First-principles data

crystal & symmetry & functional & shear modulus of elasticity [GPa] & Young's modulus [GPa] & measured \\
\hline
ScIr₃B & Pm3̄m & GGA-PBEsol & 134 & 343 & - \\
Sc₅GaTe₄ & R3̄m & r2SCAN+rVV10 & 33 & 84 & - \\
Na7Al3O8 & P-1 & r²SCAN & 39 & 99 & - \\
ThBC & P4₁22 & r2SCAN+rVV10 & 79 & 199 & - \\
ScZr₂In & I4/mmm & r²SCAN & 46 & 117 & - \\
Y₃BiO₇ & Cmcm & r²SCAN & 83 & 212 & - \\
monoclinic NbTe2 & C2/m & r2SCAN+rVV10 & 26 & 65 & - \\
AlTaO₄ & C2/m & r²SCAN & 88 & 229 & - \\
wurtzite-derived MgGeN₂ & - & r2SCAN+rVV10 & 91 & 231 & - \\
ZnIn2GeN4 & I-42m & r²SCAN & 72 & 187 & - \\
Ni₈SiP₂ & P3̄ & r²SCAN & 66 & 181 & - \\
SrNi9P5 & P63/mmc & r²SCAN & 71 & 188 & - \\
La₂SnTe & C2/c & r2SCAN+rVV10 & 29 & 73 & - \\
Mo₂NiP & C2/m & r²SCAN & 100 & 267 & - \\
PaAu3 & Fm-3m & r²SCAN & 16 & 47 & - \\
α-GaO(OH) & Pnma & r2SCAN+rVV10 & 85 & 214 & - \\
Y5Al2Bi2 & Cmce & GGA-PBEsol & 26 & 68 & - \\
Cu3Ga & P63/mmc & r²SCAN & 51 & 137 & - \\
Sc₂MgGa₂ & P4/mbm & r²SCAN & 50 & 122 & - \\
Zn2Sn2Sb3N & C2 & r²SCAN & 29 & 74 & - \\
SrPt₂Bi₂ & P2₁/m & r2SCAN+rVV10 & 18 & 51 & - \\
G-phase Sc₆Ni₁₆Ge₇ & - & r²SCAN & 76 & 198 & - \\
Y₈CN₃ & R3̄m & r²SCAN & 28 & 74 & - \\
MnNi2 & Immm & r²SCAN & 82 & 211 & - \\
Y₂ZrN₃ & P3̄m1 & r²SCAN & 147 & 354 & - \\
Hf₅Te₄ & I4/m & r²SCAN & 37 & 98 & - \\
ScO₂ & C2/m & r²SCAN & 95 & 244 & - \\
LiCu₄ & I4/m & r²SCAN & 47 & 124 & - \\
hexagonal WN & P6̄m2 & r²SCAN & 175 & 459 & WN (phase not stated): Young's modulus 390 GPa (single crystal) \\
Sr₃Lu₄O₉ & R32 & r²SCAN & 57 & 150 & - \\
RaCu₂O₂ & I4₁/amd & r²SCAN & 21 & 57 & - \\
Zr₂Al & I4/mcm & r²SCAN & 49 & 127 & - \\